{"compound": "Pb4Se3Te", "space_group": "P4mm", "method": "evGW0@r2SCAN", "calculated E_g [eV]": 0.62}
{"compound": "Rh8Cu", "space_group": "I4/mmm", "method": "LDA", "calculated E_g [eV]": 0.00}
{"compound": "Zr3NbSb2As2", "space_group": "P-6m2, no. 187", "method": "rMS-RPBEl", "calculated E_g [eV]": 0.00}
{"compound": "Cs4RbAuO2Te", "space_group": "P4/mmm, no. 123", "method": "HSE06", "calculated E_g [eV]": 2.23}
{"compound": "C3H6N2S", "space_group": "P21/c, no. 14", "method": "HISS", "remark": "doubtful: the cells may differ in a second way, such as a distortion that only some of them made, so their differences needn't come from the stated change", "calculated E_g [eV]": 5.50}
{"compound": "Co5AgCu", "space_group": "I4mm, no. 107", "method": "r²SCAN", "calculated E_g [eV]": 0.00}
{"compound": "PtO2 (platinum dioxide)", "system": "free-standing 2D crystal, on the lattice of SnO2", "method": "PBEsol", "calculated E_g [eV]": 1.43}
{"compound": "RuBi4Br2", "space_group": "I4/m, no. 87", "system": "+2% biaxial strain in the (110) plane", "method": "vdW-DF-cx", "remark": "doubtful: the cells may differ in a second way, such as a distortion that only some of them made, so their differences needn't come from the stated change", "calculated E_g [eV]": 0.72}
{"compound": "MoReS2Te2", "space_group": "Cm", "method": "HSE06+D3(BJ)", "calculated E_g [eV]": 0.00}
{"compound": "La5Pb2O12", "space_group": "C2/m, no. 12", "method": "HSE06", "calculated E_g [eV]": 0.00}
{"compound": "MgTaRu2", "space_group": "Fm-3m, no. 225", "method": "N12", "calculated E_g [eV]": 0.00}
{"compound": "SbS2", "space_group": "C2/m, no. 12", "method": "r2SCAN+D3(BJ)", "calculated E_g [eV]": 0.94}